CoPt$_{2}$Ni$_{2}$ (space group #107)
functional: rev-vdW-DF2
calculated band gap: 0.0 eV

NbSi$_{2}$C$_{3}$ (space group #156)
functional: HSEsol
calculated band gap: 0.0 eV

KAlSiO4 (space group I-4)
functional: DFT-HSE06
calculated band gap: 6.5 eV

AlSbO4 (space group P21/c), on the lattice of ScSbO4
functional: DFT-PBEsol
calculated band gap: 0.7 eV

CaSnTe2 (space group P4/mmm)
functional: DFT-HSE06
calculated band gap: 0.7 eV

FeCu$_{2}$Sn$_{4}$ (space group #139)
functional: DFT-HSE06
calculated band gap: 0.0 eV

WNbS$_{2}$Se$_{2}$ (space group #187)
functional: MS-PBEl
calculated band gap: 0.0 eV

CaHfP (space group P4/nmm)
functional: OFR2
calculated band gap: 0.0 eV

HfTiZrSn (space group #99), cell parameters taken from HfTiNbSn
functional: DFT-HSE06
calculated band gap: 0.0 eV

BaTiP2S8 (space group P-3), +1.5% biaxial strain in the (0001) plane
functional: r2SCAN+D3(BJ)-ATM
calculated band gap: 1.0 eV

NiPtF$_{6}$ (space group #148)
functional: B1WC
calculated band gap: 3.7 eV

CaMgAgY (space group #216)
functional: LDA+U+SOC
calculated band gap: 0.0 eV